## LiCuO2 (C2/m)
r²SCAN results
Li a-axis RMS displacement at 298 K: 0.131 angstrom
root mean square displacement (RMSD) of Li along the crystallographic b axis at 298 K: 0.124 angstrom
rms displacement of Li along c at 298 K: 0.112 angstrom
Cu a-axis RMS displacement at 298 K: 0.085 angstrom
root mean square displacement (RMSD) of Cu along the crystallographic b axis at 298 K: 0.059 angstrom
rms displacement of Cu along c at 298 K: 0.071 angstrom

## Ba3InS4Cl (I4/mcm)
r2SCAN+rVV10 results
rms displacement of Ba along c at 298 K: 0.124 angstrom
rms thermal displacement of Ba atoms normal to the c axis at 298 K: 0.109 angstrom
rms displacement of In along c at 298 K: 0.081 angstrom
rms thermal displacement of In atoms normal to the c axis at 298 K: 0.103 angstrom
rms displacement of S along c at 298 K: 0.104 angstrom
rms thermal displacement of S atoms normal to the c axis at 298 K: 0.128 angstrom

## Y3GaO6 (Cmc21)
r²SCAN results
Y a-axis RMS displacement at 298 K: 0.064 angstrom
root mean square displacement (RMSD) of Y along the crystallographic b axis at 298 K: 0.066 angstrom
rms displacement of Y along c at 298 K: 0.063 angstrom
Ga a-axis RMS displacement at 298 K: 0.074 angstrom
root mean square displacement (RMSD) of Ga along the crystallographic b axis at 298 K: 0.067 angstrom
rms displacement of Ga along c at 298 K: 0.058 angstrom

## Li2B2S5 (Cmcm)
r²SCAN results
S a-axis RMS displacement at 298 K: 0.139 angstrom
root mean square displacement (RMSD) of S along the crystallographic b axis at 298 K: 0.130 angstrom
rms displacement of S along c at 298 K: 0.152 angstrom

## CuMg2(PO4)2 (P-1)
r²SCAN results
Cu a-axis RMS displacement at 298 K: 0.067 angstrom
root mean square displacement (RMSD) of Cu along the crystallographic b axis at 298 K: 0.077 angstrom
rms displacement of Cu along c at 298 K: 0.092 angstrom
Mg a-axis RMS displacement at 298 K: 0.088 angstrom
root mean square displacement (RMSD) of Mg along the crystallographic b axis at 298 K: 0.082 angstrom
rms displacement of Mg along c at 298 K: 0.076 angstrom

## chalcopyrite CuInS2
r²SCAN results
rms displacement of Cu along c at 298 K: 0.128 angstrom
rms thermal displacement of Cu atoms normal to the c axis at 298 K: 0.132 angstrom
rms displacement of In along c at 298 K: 0.103 angstrom
rms thermal displacement of In atoms normal to the c axis at 298 K: 0.104 angstrom
rms displacement of S along c at 298 K: 0.100 angstrom
rms thermal displacement of S atoms normal to the c axis at 298 K: 0.099 angstrom

## Mg2TeSe (I-42d)
r2SCAN+rVV10 results
rms displacement of Mg along c at 298 K: 0.131 angstrom
rms thermal displacement of Mg atoms normal to the c axis at 298 K: 0.132 angstrom
rms displacement of Te along c at 298 K: 0.124 angstrom
rms thermal displacement of Te atoms normal to the c axis at 298 K: 0.122 angstrom
rms displacement of Se along c at 298 K: 0.116 angstrom
rms thermal displacement of Se atoms normal to the c axis at 298 K: 0.120 angstrom

## NdTeF (P4/nmm)
r²SCAN results
rms displacement of Nd along c at 298 K: 0.091 angstrom
rms thermal displacement of Nd atoms normal to the c axis at 298 K: 0.078 angstrom
rms displacement of Te along c at 298 K: 0.093 angstrom
rms thermal displacement of Te atoms normal to the c axis at 298 K: 0.080 angstrom
rms displacement of F along c at 298 K: 0.095 angstrom
rms thermal displacement of F atoms normal to the c axis at 298 K: 0.113 angstrom